am-HfO₂ with a surface F concentration of 6.7 at./nm², surface Hf atom (bonded to 5 O and F, and to F of the adsorbate; 3.2 Å below the adsorbate-free surface's top heavy atom) beside reacted HF (split into F (on Hf) and H (on O)), coverage 0.84 per nm²; r²SCAN on r²SCAN+rVV10 geometries (remark: one small patch, and a learned potential made the glass; the surface is metastable, as it has a lower form; other products may be lower); ground-state Bader charge of Hf: 2.70 e; QTAIM charge of Hf in the presence of the core hole, including the hole's charge: 2.87 e
complex of one oxygen vacancy and 2 hydrogen atoms near the interface of orthorhombic-phase HfO₂(100) on amorphous SiO₂, 0.7 Å into the orthorhombic HfO2 from interface 1; HISS (remark: one site in one model; a lower state of another sort isn't counted; the passivant doesn't stay bonded at the defect; its depth differs with its charge; not checked against measurements); binding energy (positive if bound) relative to 2 free H atoms (Fermi level at the VBM of orthorhombic HfO2): 11.53 eV